Calculated properties

## FeNi5 (space group P-3m1), at 4 GPa
WC results
magnetic moment per atom: 0.96 μ_B/atom

## Ru4CoPtNi2 (space group P4/mmm)
vdW-DF results
magnetic moment per atom: 0.28 μ_B/atom

## CuCr2O3 (space group C2/m)
DFT (PBEsol) results
magnetic moment per atom: 0.17 μ_B/atom

## NbCo3 (space group Pm-3m), at the lattice parameters of NbRu3
LDA (VWN) results
magnetic moment per atom: 0.44 μ_B/atom
measured: unstrained NbCo3 (C15, Fd-3m): saturation moment per atom 0.128 μB

## Fe7Co4Pt3 (space group P4/mmm)
DFT (r2SCAN) results
magnetic moment per atom: 2.14 μ_B/atom

## CdCoF4 (space group Cmmm), spins ferromagnetic
HSE03 results
magnetic moment per atom: 0.50 μ_B/atom

## awaruite (FeNi3), +1.5% axial strain along [001] at fixed cross-section
DFT (PBEsol) results
magnetic moment per atom: 1.20 μ_B/atom
measured: unstrained FeNi3 (Cu3Au type, Pm-3m): saturation moment per atom 1.2 μB (ordered, approximate)

## Ba2FeVO6 (space group P4/mmm)
DFT (PBE) results
magnetic moment per atom: 0.39 μ_B/atom

## Nb4Co7Ge6 (space group Im-3m)
DFT (PBE) results
magnetic moment per atom: 0.27 μ_B/atom

## Hf4FeP (space group P4/mcc)
DFT (PBE) results
magnetic moment per atom: 0.00 μ_B/atom

## MnZnOS (space group P3m1), uniaxially strained by -2.25% along [0001]
LDA+U results
magnetic moment per atom: 1.25 μ_B/atom

## VSnS2Se2 (space group P3m1)
DFT (LDA) results
magnetic moment per atom: 0.17 μ_B/atom

## CdFe2O4 (space group I4_1/amd), under biaxial strain of +2% in the (001) plane
DFT (r2SCAN) results
magnetic moment per atom: 0.00 μ_B/atom

## rutile VO2 (space group P42/mnm)
DFT (LDA) results
magnetic moment per atom: 0.30 μ_B/atom

## Ag4VF7 (space group Cm)
DFT (r2SCAN) results
magnetic moment per atom: 0.16 μ_B/atom

## CoFe (space group Pm-3m)
DFT (r2SCAN) results
magnetic moment per atom: 2.43 μ_B/atom
measured: saturation moment per atom 2.4 μB (nearly complete atomic order)

## MnCr2O4 (space group I4_1md), under biaxial strain of +1.5% in the (100) plane
HSEsol results
magnetic moment per atom: 0.00 μ_B/atom
measured: unstrained MnCr2O4 (spinel, Fd-3m): saturation moment per atom 0.166 μB

## AuFeOSe (space group Cmme)
DFT (PBE) results
magnetic moment per atom: 0.00 μ_B/atom

## WMoCo6 (space group P-6m2), +2% uniaxial strain along [11-20], other dimensions held
vdW-DF2 results
magnetic moment per atom: 0.23 μ_B/atom

## Fe2CoNi (space group P4/mmm), uniaxially strained by +0.5% along [001]
LAK results
magnetic moment per atom: 2.13 μ_B/atom

## RbFeMo2O8 (space group P-3m1)
DFT (r2SCAN) results
magnetic moment per atom: 0.42 μ_B/atom

## Mn6O11F (space group Amm2)
DFT (r2SCAN) results
magnetic moment per atom: 1.05 μ_B/atom

## VNiSi (space group F-43m)
DFT (PBEsol) results
magnetic moment per atom: 0.29 μ_B/atom

## Na3Li3MnO4 (space group P6_3mc)
DFT (r2SCAN) results
magnetic moment per atom: 0.46 μ_B/atom